{"compound": "ordered Hf0.5Zr0.5O2", "space_group": "Pc", "system": "manganese incorporated on the hafnium sublattice (MnHf), polar o-phase, layer-ordered Hf/Zr (alternating (001) planes), q = +1, S = 2 state, quasi-C1 symmetry", "method": "DD-PBE0 on HSE06 geometries", "remark": "a state with opposed spins is lower; the ground state is unsure", "summed spin population Σρ(Hf) [electrons]": 0.00, "summed spin population Σρ(Mn) [electrons]": 2.93, "summed spin population Σρ(O) [electrons]": 1.06, "summed spin population Σρ(Zr) [electrons]": 0.01}
{"compound": "oxygen interstitial close to the amorphous Al2O3/amorphous InGaZnO4 interface", "system": "a-Al2O3, 5.0 Å from interface 2, bonding 2 Al + 1 O (charge 0) / 3 Al (charge -2), E_F = E_v of a-InGaZnO4, vs. the O2 molecule", "method": "HISS", "remark": "one site in one model; its depth differs with its charge; not checked against measurements", "E_form(q = -2) [eV]": 5.99}
{"compound": "hydroxylated α-cristobalite SiO2(101) (single silanols, 4.9 OH/nm²)", "system": "band of the antisymmetric C-H stretch of CH3 bonded to Si (6 modes per cell) at the reacting site before the step O-SiMe3* + [AlMe2(OiPr)]2 → O-Al2Me3(OiPr)2* + SiMe4 (earlier: SiMe3(NMe2) binds at O-H and loses NMe2 as HNMe2), lateral cell size 1.6 nm²", "method": "r2SCAN+rVV10", "remark": "such values missed their lab check in r2SCAN+rVV10", "harmonic frequency ω of the band's lowest-frequency mode [cm-1]": 3089, "max. harmonic freq. in the band [cm-1]": 3098, "harmonic vibrational frequency for an electric field normal to the surface [cm-1]": 3097, "ν̃_harm for in-plane polarised light [cm-1]": 3091}
{"compound": "gaseous Mo(EtCp)(CO)2(NO)", "system": "name: dicarbonyl(ethylcyclopentadienyl)(nitrosyl)molybdenum", "method": "G0W0@ωB97X-D3(BJ)//ωB97X-D3(BJ)", "remark": "not checked against measurements", "ionization energy of occupied level 25, counted from the highest, degenerate levels grouped [eV]": 35.0}
{"compound": "bare Ta(110) slab", "system": "N atom (bonded to 2 H and C, and to Ta of the surface) of intact adsorbed aniline, areal coverage of 0.81 per square nanometer", "method": "RPBE ΔSCF on r2SCAN+rVV10 geometries", "remark": "not checked against measurements", "core-level N 1s binding-energy shift (relative to N bonded to 2 H and C in gaseous aniline, after adding the adsorbate-free surface's work function) [eV]": 0.20}
{"compound": "fifth transition state in the aqueous cleavage of the Si-N bond of Si(NHSiH3)(NH2)2-NH2 (a cluster model of silicon nitride) by HF with HCl", "system": "3 further explicit waters, etchant at 1 mol/L, its parts already together, associative path; at this point: Si-N breaks", "method": "B3LYP-D4/C-PCM", "Si–N_LG distance (LG: leaving group) [Å]": 3.077, "unsigned wavenumber of the imaginary mode [cm-1]": 105}
{"compound": "H_i near Al2O3/In-terminated InAs(001)", "system": "0.1 Å into the amorphous Al2O3 from interface 2, the lower cation-terminated (001) face of InAs against Al2O3, bonded to 1 O at charge +1, bonded to 1 O at charge -1", "method": "hybrid DFT (HSE06)", "remark": "one site in one model; one charge is only metastable; includes a wider rearrangement of the stack; the H stays a proton, with its electrons on the stack's own atoms; an unsure charge correction; this method missed its lab check; includes rebonding", "ΔQ = (Σ m_i ΔR_i²)^½ between charge states +1 and -1 [amu^½ Å]": 10.7}
{"compound": "molybdenum (Mo)", "space_group": "Im-3m", "system": "interstitial C paired with interstitial N, 2.51 Å pair in a 108-site cell, first shells of 6 Mo for C and 4 Mo for N, 1 host atom common to both", "method": "RPBE on rescaled r2SCAN geometries", "remark": "not checked against measurements; the interaction reaches far, so further shells and periodic images may matter", "pair binding energy (positive when binding is favorable) [eV]": -0.591}
{"compound": "HfC", "space_group": "Fm-3m", "system": "Co on Hf's site, rich limits set by the pure elements or spontaneous vacancies, ignoring other compounds", "method": "RPBE on r2SCAN geometries", "remark": "not checked against measurements", "Co impurity formation energy in the Hf-rich limit, referenced to bulk Co [eV]": 4.48, "Co impurity formation energy in the C-rich limit, referenced to bulk Co [eV]": 3.36}
{"compound": "β-Si3N4(10-10) with 4.5 NH2 and 4.5 NH per nm²", "system": "band of the antisymmetric N-H stretch of hydrogen-bonded NH2 bonded to Si (4 modes per cell) at the reacting site before the step N-H* + Hf(NMe2)4 → N-Hf(NMe2)3* + HNMe2, 1.3 nm² cell", "method": "DFT (PBEsol)", "average interatomic distance in the bonds that stretch [Å]": 1.027}
{"compound": "fluorinated r-GeO2(110) with 5.6 terminal F and 5.6 μ-F per nm²", "system": "etch step *GeF + HCl(g) → *GeF-Cl + H (on 1 O) (HCl splitting its H-Cl bond), periodic slab with a lateral area of 1.07 nm²", "method": "rev-vdW-DF2//r2SCAN+rVV10", "remark": "not checked against measurements; other bonds change too; sensitive to the slab's thickness", "relative energy of the product (separated reactants = 0) [eV]": 1.36}
{"compound": "gaseous IrH(chd)", "system": "name: (1,3-cyclohexadiene)hydridoiridium", "method": "G0W0@ωB97X-D3(BJ)//ωB97X-D3(BJ)", "remark": "not checked against measurements", "ionization energy of occupied level 19, counted from the highest, degenerate levels grouped [eV]": 26.6}
{"compound": "amorphous In-Ga-O with In:Ga = 1:1", "system": "Ga atom (neighbours O at 1.81, 1.83, 1.85 and 1.87 Å; nearest metal Ga at 2.95 Å; 2.35 Å from the defect) at interstitial H (charge +1; as a hydroxyl; nearest metals Ga at 2.3 Å, Ga at 2.4 Å, Ga at 2.7 Å, Ga at 2.8 Å and In at 2.9 Å)", "method": "LAK on r2SCAN geometries", "remark": "such values missed their lab check; a learned potential made the glass", "NQCC C_Q for Ga-71 [MHz]": -16.3, "η_Q": 0.54}
{"compound": "monoclinic (P21/c) HfO2 with Tb on 6.25% of the cation sites and compensating vacancies on 1.56% of the O sites", "system": "stress-free, one quasi-random Hf30Tb2O63 cell", "method": "r2SCAN+rVV10", "remark": "not checked against measurements", "one third of the trace of the optical dielectric tensor": 4.51}
{"compound": "hydroxylated β-Ga2O3(010) with 5.8 terminal and 5.8 bridging OH/nm²", "system": "reaction O-GaEt2* + N2O → O-GaEt(OEt)* + N2 (oxidant's insertion; following O-H* + GaEt3 → O-GaEt2* + C2H6; the grafted Ga is bonded to one O and one OH of the surface), 1.37 nm² slab cell", "method": "r2SCAN+rVV10", "r(Ga-O), bond formed, in the product geometry [Å]": 1.84, "r(C-O), bond formed, in the product geometry [Å]": 1.42}
{"compound": "hexafluoroacetylacetone (enol) adsorbed on GaN(0001), with OH on three in four of the top Ga atoms and H2O on the rest", "system": "molecularly adsorbed at 0.95 per nm²", "method": "HSE06-D3//r2SCAN+rVV10", "remark": "not checked against measurements; the slab has an unscreened polarization field; the surface is metastable, as it has a lower form; at best metastable, as a reacted form is lower in r2SCAN+rVV10", "adsorption energy (negative if bound) [eV]": -0.66}
{"compound": "hydrogen interstitial close to the amorphous HfO2/amorphous SiO2 interface", "system": "host a-HfO2, depth from interface 1: 4.0 Å, bonded neighbors: 1 O at q = +2, 3 Hf at q = -1", "method": "hybrid DFT (HSE06)", "remark": "one site in one model; the H stays a proton, with its electrons on the stack's own atoms; this method missed its lab check", "isotropic 177Hf hyperfine parameter at the most spin-polarized atom in charge state 0 [MHz]": 77.2}
{"compound": "gas-phase reaction Hf(CH3O)3Cp + SiH(NH2)3 → HfH(CH3O)2Cp + Si(NH2)3(OCH3)", "system": "second reactant: a molecular model of a hydride on nitride; surface modeled: silicon nitride", "method": "ωB97X-D3(BJ)", "298 K reaction entropy at 1 bar [J/(mol K)]": 0.5}
{"compound": "ruthenium monosilicide (RuSi)", "space_group": "Pm-3m", "system": "Ca solute, element-rich limits at μ_i = μ_i(pure element) or where a vacancy formation energy reaches zero, other compounds neglected", "method": "PBEsol on r2SCAN geometries", "remark": "the same calculation in r2SCAN missed its lab check; may not be converged with the cell's size; this route is in doubt", "equilibrium activation energy for diffusion by the Ru vacancy mechanism, relative to its most stable site (Ru-rich limit) [eV]": 7.71, "activation energy for Si-vacancy-mediated diffusion at equilibrium under Ru-rich conditions, referenced to the most stable site [eV]": 2.61, "activation energy for Ru-vacancy-mediated diffusion at equilibrium under Si-rich conditions, referenced to the most stable site [eV]": 4.95, "equilibrium activation energy for diffusion by the Si vacancy mechanism, relative to its most stable site (Si-rich limit) [eV]": 3.53}
{"compound": "amorphous In-Ga-Zn oxide (In:Ga:Zn = 10:1:1)", "system": "Zn atom (bonded to 4 O; to 5 O without the defect; 3.32 Å from the defect) at an O vacancy holding one H (charge +1; as H on metal; the missing O was bonded to 3 In and 1 Zn; nearest metals In at 2.2 Å, In at 2.3 Å, Zn at 2.7 Å, In at 2.7 Å and Zn at 3.6 Å)", "method": "HSE06 on r2SCAN geometries", "remark": "such values missed their lab check; a learned potential made the glass; the sign means little, as η is near 1", "zinc-67 quadrupolar coupling C_Q [MHz]": 21.3}
{"compound": "reaction Zr(C2H5)CpCl2* → Zr(C2H4)CpCl2* + H* on Al-terminated D023-ZrAl3(110)", "method": "r2SCAN+rVV10//rev-vdW-DF2", "remark": "the same calculation in rev-vdW-DF2 missed its lab check; a bond is so stretched that an adsorbate may be little more than its pieces; the barrier may be too low, as DFT didn't follow the whole path; the barrier may be far too high, as the path may not begin at the reactant's lowest pose", "activation energy from the adsorbed reactant [eV]": 1.08}
{"compound": "tin at the (21-31) twin interface in hexagonal close-packed ruthenium", "system": "substitutional at Ru site, 1.07 solute atoms/nm²", "method": "PBEsol + Landauer transport", "remark": "the same calculation in r2SCAN missed its lab check on pure metals' clean boundaries; may not be converged", "added area-specific resistance vs. the undoped boundary [fΩ m²]": 0.029, "resistance-area product [fΩ m²]": 0.795, "average probability of electron reflection [%]": 54.6, "conductance per area from the Landauer formula [×10¹⁵ S/m²]": 0.6860}
{"compound": "hafnium nitride (HfN)", "space_group": "Fm-3m", "system": "[111] tensile deformation with full transverse and shear relaxation", "method": "DFT (r2SCAN)", "lateral strain ε_lat parallel to [1-10] at 1% axial extension [%]": -0.3, "lateral strain ε_lat parallel to [1-10] at 2.5% axial extension [%]": -0.7, "lateral strain ε_lat parallel to [1-10] at 5% axial extension [%]": -1.4, "lateral strain ε_lat parallel to [1-10] at 7.5% axial extension [%]": -2.0, "lateral strain ε_lat parallel to [1-10] at 10% axial extension [%]": -2.6, "lateral strain ε_lat parallel to [1-10] at 12.5% axial extension [%]": -3.0}
{"compound": "wurtzite AlN", "space_group": "P63mc", "system": "Li on Al's site next to Zn on Al's site, charge 0, spin 3/2, about Cs symmetry, nucleus: Al with 4 N at 1.86 to 1.89 Å, 3.82 Å from the atom with the most spin, mean of 2 alike", "method": "r2SCAN on HSE06 geometries", "quadrupole coupling constant C_Q(²⁷Al) [MHz]": 2.30, "N↑ − N↓ in the atom's Voronoi cell [electrons]": -0.002}
{"compound": "alpha-aluminum oxide", "system": "zinc–yttrium defect pair (ZnAl–YAl), charge +2, spin 3/2, about C1 symmetry, nucleus: O with 3 Al at 1.87 to 2.01 Å, 4.75 Å from the atom with the most spin", "method": "r2SCAN on HSE06 geometries", "remark": "the ground state is unsure", "quadrupolar coupling constant χ of oxygen-17 [MHz]": -9.27, "N↑ − N↓ in the atom's Voronoi cell [electrons]": 0.566}
{"compound": "the reaction MoBr* → Mo* + Br* on Si-terminated Mo3Si(110) precovered with 14.8 Si per nm²", "system": "1.35 nm² cell", "method": "RPBE//rev-vdW-DF2", "remark": "this method puts whole depositions too far uphill; the surface itself rearranges; the layer has a lower arrangement that the search missed", "surface reaction energy ΔE, each adsorbate in its own cell [eV]": 0.63}
{"compound": "heavily B-doped ZnO (P6₃mc) at a doping level of 5.9×10²⁰ cm⁻³ (1.39% of Zn replaced)", "system": "periodically repeated neutral dopants, lattice constants fixed at the undoped r2SCAN values", "method": "DFT (r2SCAN)", "remark": "not checked against measurements", "mean lattice strain Δa/a on cell relaxation [%]": -0.252, "relative c-axis expansion expected on cell optimization [%]": -0.207, "fractional change in lattice spacing normal to c if the supercell were relaxed [%]": -0.274, "ratio of linear lattice strain to dopant concentration, ε/N [Å³]": -4.28, "theoretical strain-induced band-gap shift (dopant lattice strain only) [eV]": 0.010}
{"compound": "reaction Ti(N(CH3)2)3(Cp)* → Ti(cyclo[CCHCHCHCH])(N(CH3)2)3* + H* on Si-terminated C54-TiSi2(111) precovered with 13.2 H per nm²", "system": "simulation cell of 1.82 nm² in the surface plane", "method": "harmonic transition-state theory on rev-vdW-DF2", "remark": "this method missed its lab check on clean surfaces' barriers; the layer has a lower arrangement that the search missed; the surface itself rearranges; counts from the reactant's rearranged layer; the top may be too high, as its layer is in a higher form than the reactant's; the search may have missed a lower arrangement of the layer; may include a further rebuilding of the surface; may be too fast, as any rise to the separated fragments isn't counted", "base-10 logarithm of the reaction probability per incident gas molecule at 300 °C, if not blocked by the layer": -11.0}
{"compound": "cubic yttria", "system": "nitrogen incorporated on the oxygen sublattice (NO), C1-symmetric defect with net charge +2", "method": "DFT (r2SCAN)", "nitrogen–oxygen bond distance in the defect center [Å]": 1.393, "net integrated spin magnetization [Bohr magnetons]": 1}
{"compound": "SiO2 on Si(111)", "system": "Si atom (bonded to 4 Si at 2.33 to 2.36 Å; 2.6 Å from the defect's centre; 7.9 Å into the Si from the other interface) at interstitial H (charge -1; 8.5 Å into the Si from the interface) in a stack", "method": "HSE06 ΔSCF", "remark": "atoms' shifts narrowly missed their lab check; one small model of the interface; the frozen core made Si's shifts 12% too large in test molecules", "change in the same atom's Si 2p binding energy on introducing the defect [eV]": -0.57}
{"compound": "amorphous Ga-Zn-O with Ga:Zn = 1:1", "system": "Zn atom (bonded to 4 O; 2.51 Å from the defect) at an O vacancy (charge +2; the missing O was bonded to 2 Ga and 1 Zn; nearest metals Ga at 1.8 Å, Zn at 2.5 Å, Ga at 2.6 Å, Ga at 2.7 Å and Ga at 3.4 Å)", "method": "HSE06 on r2SCAN geometries", "remark": "such values missed their lab check; a learned potential made the glass; includes a lasting rearrangement of the glass", "zinc-67 quadrupolar coupling C_Q [MHz]": -24.4}
{"compound": "anatase TiO2", "space_group": "I41/amd", "system": "N on O's site, net spin 0 μB at charge +7 and 1 μB at charge +6", "method": "hybrid DFT (HSE06)", "remark": "it has rearranged away from the named sites; the same atoms are lower as another defect; one charge is never the lowest (negative U); an unsure charge correction", "(+7/+6) charge transition level above the VBM [eV]": 1.96, "(+7/+6) charge transition level below the CBM [eV]": 1.72}